Calculated properties

Compound & Symmetry & System & Functional & Result \\
\hline
Sn2TeS6 & P-31m & - & LDA & direction-averaged hole mass mh (harmonic mean) 1.754 m₀ \\
PbZrO3 & R-3c & - & TASK & direction-averaged hole mass mh (harmonic mean) 0.817 m₀; median optical transition energy E_med 7.727 eV \\
Bi₂SbGaS₆ & R3m & - & r2SCAN+D4 & direction-averaged hole mass mh (harmonic mean) 1.068 m₀ \\
CsICl6 & R-3 & -3% biaxial strain in the (0001) plane & PBEsol & direction-averaged hole mass mh (harmonic mean) 3.419 m₀; median optical transition energy E_med 4.350 eV; total energy per atom referenced to zero strain 6.301 meV per atom; direction-averaged in-plane stress σip (positive for tension) -0.821 GPa \\